GGA-PBEsol gives ordered Ge0.125Si0.875 (R3m) (biaxial ε_∥ = -1.6%, (0001) plane) (remark: doubtful: the gap is so narrow that the bands may be inverted) a directionally averaged hole effective mass (harmonic mean) of 0.206 m_0.

PW91 gives ordered Ga0.5Al1.5O3 (R-3) (R-3 site ordering, fraction of unlike pairs = 50%) (remark: doubtful: it includes the strain energy of another functional's geometry) a formation enthalpy of -2.72 eV/atom.

PBE+D3(BJ) gives TaYSe2Te2 (P-6m2) (lattice fixed to that of YVSe2Te2) a mean nearest-neighbour distance of 2.798 Å and a ⟨d_NN⟩ (Ta site, 6-fold coordination) of 2.814 Å.

DFT-LDA predicts that ordered Sc0.75Al0.25N (P-6m2) (remark: doubtful: it includes the strain energy of another functional's geometry) has a formation enthalpy of -1.94 eV/atom.

HSE06@PBE predicts that ordered HTa0.5Nb0.5O3 (C2/c) has a calculated minimum direct band gap of 5.797 eV.

PBE+U predicts that Zn2Cr2SiO7 (P-421m) has a lattice parameter a of 7.906 Å and a cell parameter along the c axis of 5.166 Å.

GGA-PBEsol gives SnTiCa2O6 (P4/mmm) a volume of 12.2 A^3/atom.

PBE+D3(BJ) gives ReMo2WS8 (P3m1) a total magnetic moment per atom of 0.02 μ_B/atom.

DFT-LDA predicts that ordered Sn0.125Ge0.125Si0.75 (R3m) (under an applied pressure of 2 GPa) has a minimum optical phonon frequency ω_min at the Γ point (imaginary modes negative) of 83.38 cm^-1.

r²SCAN gives Co5IrMoTa (Amm2) (biaxial ε_∥ = +3%, (001) plane) (remark: doubtful) a total magnetic moment per atom of 0.51 μ_B/atom.

GGA-PBEsol predicts that Ni5Pt (Pmmm) has a total magnetic moment per atom of 0.62 μ_B/atom.

DFT-LDA gives Sr2ZrRuO6 (I4/m) (+1.5% uniaxial strain along [100], other dimensions held) a density of states N(E) averaged over approximately E_F ± 0.2 eV of 0.304 states/eV per atom, a spin polarization near the Fermi level of -76.64 % and a largest on-site spin moment of 1.316 Bohr magnetons.

GGA-PBEsol gives WMo2 (P-3m1) (-2.4% uniaxial strain along [0001]) (remark: without LO-TO splitting) a highest Γ-point phonon frequency of 239 cm^-1.

GGA-PBE gives MgCu3PdV3 (P4mm) (biaxial ε_∥ = -2.4%, (001) plane) (remark: doubtful: the average over energy may be far from the value at the Fermi level itself, and can even change the other way) a density of states N(E) averaged over approximately E_F ± 0.2 eV of 0.619 states/eV per atom.

r²SCAN gives SnRbBr3 (Pm-3m) a calculated energy band gap of 0.62 eV.

PET-MAD-S 1.6 (machine-learned potential) gives ordered Cs0.75Rb0.25F (Cmmm) (under uniaxial strain of +1.5% in the [100] direction) a volume of 26.1 A^3/atom.